{"formula": "chalcopyrite CdSiAs2", "sg": "I-42d", "xc": "DFT-r2SCAN", "remark": "on the structure from r²SCAN, of the electrons alone, at long wavelengths", "Δn": 0.0108}
{"formula": "perovskite neodymium scandium oxide", "xc": "DFT-r2SCAN", "remark": "of the electrons alone, at long wavelengths", "Δn": 0.0545}